Compound; Space group; Method; Result
orthorhombic Ti-Ir-Pd compound Ti2IrPd5; Pbam; DFT-r2SCAN; "ħω_p (intraband, unscreened) 3.24 eV; lowest of the three principal unscreened plasma energies 2.88 eV; lowest plasmon excitation energy 9.25 eV; percentage of solar radiation absorbed by an opaque slab 38 %; fraction of daylight transmitted by a 10-nm-thick film 9 %; energy width ΔE of the hyperbolic window 0.00 eV"
CoAl3; Pnma; DFT-r2SCAN; "ħω_p (intraband, unscreened) 2.78 eV; lowest of the three principal unscreened plasma energies 2.50 eV; lowest plasmon excitation energy 17.91 eV; percentage of solar radiation absorbed by an opaque slab 49 %; fraction of daylight transmitted by a 10-nm-thick film 23 %; energy width ΔE of the hyperbolic window 0.00 eV"
tetragonal magnesium tantalum ruthenium boride MgTa2Ru5B2; P4/mbm; DFT-r2SCAN; "ħω_p (intraband, unscreened) 3.58 eV; lowest of the three principal unscreened plasma energies 2.60 eV; percentage of solar radiation absorbed by an opaque slab 47 %; fraction of daylight transmitted by a 10-nm-thick film 16 %; energy width ΔE of the hyperbolic window 0.00 eV; average interband dielectric loss factor ε″ over the 800–2500 nm band 25"
tetragonal Ca-Sc-Zr-Pt compound CaScZrPt2; I-4m2; DFT-r2SCAN; "ħω_p (intraband, unscreened) 3.10 eV; lowest of the three principal unscreened plasma energies 3.00 eV; lowest plasmon excitation energy 12.11 eV; percentage of solar radiation absorbed by an opaque slab 51 %; fraction of daylight transmitted by a 10-nm-thick film 32 %; energy width ΔE of the hyperbolic window 0.00 eV"
orthorhombic Y-Fe-Al compound YFeAl2; Cmcm; DFT-r2SCAN; "ħω_p (intraband, unscreened) 3.48 eV; lowest of the three principal unscreened plasma energies 3.12 eV; lowest plasmon excitation energy 14.70 eV; percentage of solar radiation absorbed by an opaque slab 45 %; fraction of daylight transmitted by a 10-nm-thick film 23 %; energy width ΔE of the hyperbolic window 0.00 eV"
CsCd2F6; P-31m; DFT-r2SCAN; "ħω_p (intraband, unscreened) 0.31 eV; lowest of the three principal unscreened plasma energies 0.09 eV; lowest plasmon excitation energy 0.73 eV; energy width of the transparent range above the plasmon 0.24 eV; negative of the ratio of the real to the imaginary part of the permittivity at 633 nm 0.11; percentage of solar radiation absorbed by an opaque slab 81 %"
trigonal lithium copper selenide LiCu2Se2; P-3m1; DFT-r2SCAN; "ħω_p (intraband, unscreened) 3.05 eV; lowest of the three principal unscreened plasma energies 2.43 eV; lowest plasmon excitation energy 1.85 eV; energy width of the transparent range above the plasmon 0.10 eV; percentage of solar radiation absorbed by an opaque slab 61 %; fraction of daylight transmitted by a 10-nm-thick film 86 %"
filled skutterudite Pt4BaGe12; -; DFT-r2SCAN; "ħω_p (intraband, unscreened) 3.43 eV; lowest plasmon excitation energy 16.24 eV; negative of the ratio of the real to the imaginary part of the permittivity at 633 nm 0.03; percentage of solar radiation absorbed by an opaque slab 38 %; fraction of daylight transmitted by a 10-nm-thick film 31 %; average interband dielectric loss factor ε″ over the 800–2500 nm band 56"
hexagonal zirconium platinum aluminum silicide Zr3PtAl3Si2; P-62m; DFT-r2SCAN; "ħω_p (intraband, unscreened) 3.17 eV; lowest of the three principal unscreened plasma energies 2.56 eV; lowest plasmon excitation energy 17.48 eV; percentage of solar radiation absorbed by an opaque slab 46 %; fraction of daylight transmitted by a 10-nm-thick film 21 %; energy width ΔE of the hyperbolic window 0.00 eV"
cubic Nb-V-W compound NbV4W; F-43m; DFT-r2SCAN; "ħω_p (intraband, unscreened) 3.41 eV; lowest plasmon excitation energy 21.23 eV; percentage of solar radiation absorbed by an opaque slab 39 %; fraction of daylight transmitted by a 10-nm-thick film 10 %; average interband dielectric loss factor ε″ over the 800–2500 nm band 41"
rhombohedral vanadium iridium nitride V2IrN; R3m; DFT-r2SCAN; "ħω_p (intraband, unscreened) 4.65 eV; lowest of the three principal unscreened plasma energies 3.33 eV; lowest plasmon excitation energy 12.91 eV; percentage of solar radiation absorbed by an opaque slab 34 %; fraction of daylight transmitted by a 10-nm-thick film 10 %; energy width ΔE of the hyperbolic window 0.00 eV"
orthorhombic Sc-Pd-Pt-Ga compound Sc2PdPtGa4; Amm2; DFT-r2SCAN; "ħω_p (intraband, unscreened) 4.23 eV; lowest of the three principal unscreened plasma energies 3.71 eV; lowest plasmon excitation energy 14.40 eV; percentage of solar radiation absorbed by an opaque slab 44 %; fraction of daylight transmitted by a 10-nm-thick film 24 %; energy width ΔE of the hyperbolic window 0.00 eV"
tetragonal Zr-Co-Pt compound ZrCo2Pt; P4/mmm; DFT-r2SCAN; "ħω_p (intraband, unscreened) 4.02 eV; lowest of the three principal unscreened plasma energies 3.78 eV; lowest plasmon excitation energy 8.87 eV; percentage of solar radiation absorbed by an opaque slab 44 %; fraction of daylight transmitted by a 10-nm-thick film 11 %; energy width ΔE of the hyperbolic window 0.00 eV"
monoclinic Cu-Ga compound Cu2Ga3; C2/c; DFT-r2SCAN; "ħω_p (intraband, unscreened) 6.52 eV; lowest of the three principal unscreened plasma energies 6.28 eV; lowest plasmon excitation energy 14.44 eV; negative of the ratio of the real to the imaginary part of the permittivity at 633 nm 0.67; percentage of solar radiation absorbed by an opaque slab 24 %; fraction of daylight transmitted by a 10-nm-thick film 14 %"
hexagonal barium gold indium germanide Ba3AuIn3Ge2; P-62m; DFT-r2SCAN; "ħω_p (intraband, unscreened) 2.39 eV; lowest of the three principal unscreened plasma energies 2.08 eV; lowest plasmon excitation energy 10.50 eV; negative of the ratio of the real to the imaginary part of the permittivity at 633 nm 0.15; percentage of solar radiation absorbed by an opaque slab 42 %; fraction of daylight transmitted by a 10-nm-thick film 22 %"
tetragonal Ca-Sc-Hf-Ir compound CaScHfIr2; I-4m2; DFT-r2SCAN; "ħω_p (intraband, unscreened) 3.91 eV; lowest of the three principal unscreened plasma energies 3.15 eV; lowest plasmon excitation energy 13.48 eV; percentage of solar radiation absorbed by an opaque slab 50 %; fraction of daylight transmitted by a 10-nm-thick film 27 %; energy width ΔE of the hyperbolic window 0.00 eV"